DFT results

Q: What does HSE06 give for a molybdenum-for-aluminum substitution in gallium aluminum nitride (GaAl7N8) (space group Cm) (ordered-alloy cell, site 4b, N coordination number 4, mean interatomic distance to these N atoms 1.89 Å)?
A: The minimum Mo–N interatomic distance in charge state +3 is 1.84 Å, the molybdenum displacement from the lattice site in the +3 charge state is 0.03 Å, the minimum Mo–N interatomic distance in charge state +2 is 1.90 Å, the molybdenum displacement from the lattice site in the +2 charge state is 0.07 Å, the minimum Mo–N interatomic distance in charge state +1 is 1.96 Å and the molybdenum displacement from the lattice site in the +1 charge state is 0.13 Å.

Q: What does HSE06 give for a molybdenum-for-aluminum substitution in Al7BN8 (space group Cm) (ordered-alloy cell, site 4b, N coordination number 4, mean interatomic distance to these N atoms 1.90 Å)?
A: The minimum Mo–N interatomic distance in charge state +3 is 1.79 Å, the molybdenum displacement from the lattice site in the +3 charge state is 0.14 Å, the minimum Mo–N interatomic distance in charge state +2 is 1.80 Å, the molybdenum displacement from the lattice site in the +2 charge state is 0.14 Å, the minimum Mo–N interatomic distance in charge state +1 is 1.92 Å and the molybdenum displacement from the lattice site in the +1 charge state is 0.18 Å.

Q: What does HSE06 give for Mo on Y's site in YAl3N4 (space group Cm) (an ordered alloy)?
A: The minimum Mo–N interatomic distance in charge state +3 is 1.82 Å, the molybdenum displacement from the lattice site in the +3 charge state is 0.04 Å, the minimum Mo–N interatomic distance in charge state +2 is 1.87 Å, the molybdenum displacement from the lattice site in the +2 charge state is 0.02 Å, the minimum Mo–N interatomic distance in charge state +1 is 1.96 Å and the molybdenum displacement from the lattice site in the +1 charge state is 0.12 Å.

Q: What does r²SCAN give for interstitial Mo in BN (space group F-43m)?
A: The minimum Mo–N interatomic distance in charge state +3 is 1.83 Å, the minimum Mo–N interatomic distance in charge state +2 is 1.86 Å, the minimum Mo–B interatomic distance in charge state +1 is 1.88 Å, the minimum Mo–B interatomic distance in charge state 0 is 1.88 Å and the minimum Mo–B interatomic distance in charge state -2 is 1.88 Å.

Q: What does DD-RSH-CAM give for an interstitial molybdenum atom in scandium aluminum nitride (ScAl7N8) (space group Cm) (atomically ordered alloy)?
A: The minimum Mo–N interatomic distance in charge state +5 is 1.80 Å, the minimum Mo–N interatomic distance in charge state +3 is 2.11 Å, the minimum Mo–N interatomic distance in charge state +2 is 2.14 Å, the minimum Mo–N interatomic distance in charge state +1 is 2.26 Å and the minimum Mo–N interatomic distance in charge state 0 is 2.21 Å.

Q: What does HSE06 give for a molybdenum-for-aluminum substitution in indium aluminum nitride (InAl7N8) (space group Cm) (ordered-alloy cell, site 4b, N coordination number 4, mean interatomic distance to these N atoms 1.90 Å)?
A: The minimum Mo–N interatomic distance in charge state +3 is 1.84 Å, the molybdenum displacement from the lattice site in the +3 charge state is 0.04 Å, the minimum Mo–N interatomic distance in charge state +2 is 1.89 Å, the molybdenum displacement from the lattice site in the +2 charge state is 0.08 Å, the minimum Mo–N interatomic distance in charge state +1 is 1.98 Å and the molybdenum displacement from the lattice site in the +1 charge state is 0.15 Å.

Q: What does HSE06 give for Mo on Ta's site in Ta3N5 (space group Cmcm) (on the 8f site with 6 N neighbours at a mean 2.09 Å)?
A: The minimum Mo–N interatomic distance in charge state +1 is 1.78 Å, the molybdenum displacement from the lattice site in the +1 charge state is 0.13 Å, the minimum Mo–N interatomic distance in charge state 0 is 1.78 Å, the molybdenum displacement from the lattice site in the 0 charge state is 0.11 Å, the minimum Mo–N interatomic distance in charge state -1 is 2.00 Å and the molybdenum displacement from the lattice site in the -1 charge state is 0.07 Å.